Computed values

formula  symmetry  functional  calculated bandgap [eV]
CdBe3Se4  Pmn21  DD-r²SCANH with spin-orbit coupling  4.02
Be1 K1 N1  I4/mmm  HSE  1.98
O6 S1 Zn7  C2  an optimally tuned hybrid with spin-orbit coupling  2.91
Ca1 Si4 Y1  I-4m2  r²SCAN  0.00
O3 Ti1 V1  R3c  r²SCAN+U  0.78
BaSrSiO3(CN2)  R3c  r²SCAN  3.91
ordered Cs0.5Rb0.5Al3GeSb2  Pmn21  HSE  1.25
MgAl2Se4 spinel  -  r²SCAN+rVV10  2.16